Computed values

At the ωB97X-D3(BJ) level, gaseous SnH3(OiPr)⁻ (doublet, anion of: trihydrido(isopropoxo)tin) shows a zero-point energy of 3.114 eV. According to r2SCAN + T-matrix and Boltzmann transport, Ta on Ga's site in α-Ga2O3 [R-3c] (charge +2, no free-carrier scattering, 1e20 defects/cm³) (remark: this method missed its lab check on dopants that give free carriers; the defect's scattering is probably a little low) has a mean phonon-defect scattering rate (1.5 THz) of 2.5 ns⁻¹, a mean phonon-defect scattering rate (2 THz) of 14 ns⁻¹, a mean phonon-defect scattering rate (3 THz) of 190 ns⁻¹, a mean phonon-defect scattering rate (4 THz) of 110 ns⁻¹, a mean phonon-defect scattering rate (6 THz) of 97 ns⁻¹ and a mean phonon-defect scattering rate (8 THz) of 150 ns⁻¹. According to harmonic transition-state theory on optB88-vdW//rev-vdW-DF2, the dissociation of adsorbed CH3CH2I into adsorbed CH2CH2I and H on Ru(0001) at an EtCp precoverage of 1.9 nm⁻² (A = 1.59 nm²) (remark: the same calculation in rev-vdW-DF2 missed its lab check on clean surfaces' barriers; any barrier to entering the layer is left out; the saddle is mainly another motion than the bond's breaking; may be too fast, as any rise to the separated fragments isn't counted; a reactant or product has no intact minimum; further bonds break past the saddle) has a log10 of the reaction probability per collision from the gas (300 °C, if the layer doesn't block it) of 0.0. According to DLPNO-CCSD(T)/CBS//B3LYP-D4 plus ωB97M-V/SMD solvation, Si-H scission by OH⁻ (aq., Si(GeH3)(OH)2-H cluster for SiGe) (associative alternative to the lowest reaction path identified, at 1 M etchant with 3 more explicit waters) (remark: this method missed its lab check) has a Gibbs energy barrier at 25 °C (largest rise from the reactants or any minimum reached first) of 56.4 kJ/mol. At the CCSD(T)//PBE0-D3(BJ) level, the gas-phase reaction CaI2 → CaI + I (remark: not checked against measurements) shows a bond dissociation enthalpy at 298 K of 349.5 kJ/mol. At the HSE06-D3(BJ)//r2SCAN+rVV10 level, the reaction Al* + 3 F* + 2 HBr(g) → Al vacancy + AlFBr2(g) + 2 HF(g) at a top Al atom (originally bonded to 2 O and 2 F) on amorphous Al2O3 with 7.2 F/nm² (cell area 1.11 nm²) (remark: r2SCAN+rVV10 missed its lab check on which materials etch; one patch of a glass that a learned potential made; the surface is metastable, as it has a lower form) shows an overall reaction energy per atom removed of 3.48 eV. According to ωB97M-V/SMD//B3LYP-D4, the third transition state in the aqueous cleavage of the Si-Si bond of SiH(SiH3)(OH)-SiH3 (a cluster model of silicon) by HF2⁻ (3 further explicit waters, etchant at 1 mol/L, associative path; at this point: 2 H transfers) has an intrinsic atomic orbital charge on the central Si of 1.27 e and an intrinsic atomic orbital charge on the leaving Si of -0.16 e. According to rev-vdW-DF2//r2SCAN+rVV10, the reaction O-H* + HfCl4 → O-HfCl3* + HCl at a full inhibitor layer of methanesulfonic acid (bound by MeSO3H + OH* → CH3SO3* + H2O; 4.2 per nm²), less one molecule per cell, on amorphous HfO2 with 6.7 OH/nm² (supercell area of 1.19 nm²) (remark: not checked against measurements; one patch of a glass that a learned potential made; the reference layer relaxed to a lower form) has a transition-state energy (relative to the separated reactants) of -0.24 eV, an activation barrier (from the adsorbed state) of 0.71 eV, a shift of the transition-state energy by the inhibitor (inhibited less uninhibited surface, each at its best site) of 1.08 eV and a reaction energy (from the separated reactants to the separated products) of -0.34 eV. According to r2SCAN+rVV10, wurtzite-type AlN with zinc substituted on 8.33% and hafnium on 8.33% of the cation sites ((0001) layer biaxially strained by -1%, one quasi-random Al40Zn4Hf4N48 structure, one polar domain) has a clamped-ion piezoelectric constant e33 of -0.57 C/m², an internal-strain part of the piezoelectric constant e33 of 2.14 C/m² and a clamped-ion elastic constant C33 of 461 GPa. At the r2SCAN+rVV10 level, polar o-Hf0.5Zr0.5O2 with 6.25% of the cations replaced by Sb and 1.56% of the O sites left vacant as compensation (zero external stress, one special quasi-random Hf15Zr15Sb2O63 cell, domain-wall-free switching with interchange of the spacer and polar layers) (remark: this method missed its lab check; another path to the same state is lower; real films switch at far lower fields) shows an intrinsic coercive field from the path's steepest slope (forward) of 17.6 MV/cm and an intrinsic coercive field from the path's steepest slope (backward) of 13.5 MV/cm. At the harmonic transition-state theory on optB88-vdW//rev-vdW-DF2 level, *CH3OH → *CH3 + *OH on the Si-terminated (112) facet of tetragonal-phase WSi2 (remark: the same calculation in rev-vdW-DF2 missed its lab check on barriers; a structure isn't fully relaxed) shows a log10 of the forward rate constant in s⁻¹ (200 °C) of 6.9, a log10 of the forward rate constant in s⁻¹ (300 °C) of 8.1, a log10 of the forward rate constant in s⁻¹ (400 °C) of 9.0, a log10 of the backward rate constant in s⁻¹ (300 °C, per site at unit coverages) of -13.2 and a log10 of the reaction probability per collision from the gas (300 °C) of -2.3. At the a collision-limit estimate on PBE0-D3(BJ) level, the gas-phase reaction Si(CF3)(NMe2)3 → Si(CF3)(NMe2)2 + NMe2 (remark: not checked against measurements) shows a log10 of an upper bound on the high-pressure rate constant in s⁻¹ (200 °C) of -22.8, a log10 of an upper bound on the high-pressure rate constant in s⁻¹ (300 °C) of -15.3 and a log10 of an upper bound on the high-pressure rate constant in s⁻¹ (400 °C) of -10.1. At the B2GP-PLYP-D3(BJ)//ωB97X-D3(BJ) level, the gas-phase dissociation Se(tBu)Cl → SeCl + tBu (remark: not checked against measurements) shows a bond dissociation energy at 0 K of 2.53 eV. According to rev-vdW-DF2, TiI4* dissociation into TiI3* and I* on the Si-terminated C49-TiSi2(021) surface (a < c < b) (remark: this method missed its lab check; the surface itself rearranges; the saddle has no imaginary mode on a rigid slab; it probably has a faster way to split) has an activation barrier from the adsorbed reactant of 0.03 eV. At the HSE06 ΔSCF level, an In atom (bonded to 4 O at 2.02 to 2.06 Å; 3.6 Å from the defect's centre; 2.7 Å into the amorphous In2O3 from the interface) at an O vacancy with added 2 H (charge +4; 0.3 Å into the amorphous In2O3 from the interface) in a stack of a-HfO2 on a-In2O3 (remark: atoms' shifts narrowly missed their lab check; one small model of the interface; includes a wider rearrangement of the stack; atoms move off their sites; the passivant doesn't stay bonded at the defect) shows a core-level In 3d binding-energy shift (relative to the mean line inside the amorphous In2O3 without the defect) of 0.49 eV. At the LAK on r2SCAN geometries level, an O atom (bonded to 1 In, 1 Ga and 2 Zn; 3.93 Å from the defect) at an O vacancy holding one H (charge +1; as H on metal; the missing O was bonded to 1 In, 1 Ga and 2 Zn; nearest metals Zn at 1.6 Å, In at 2.0 Å, Ga at 2.5 Å, Zn at 3.1 Å and Zn at 3.3 Å) in amorphous In-Ga-Zn oxide (In:Ga:Zn = 1:1:2) (remark: such values missed their lab check; a learned potential made the glass; includes a lasting rearrangement of the glass) shows a quadrupole coupling C_Q of ¹⁷O of 2.38 MHz.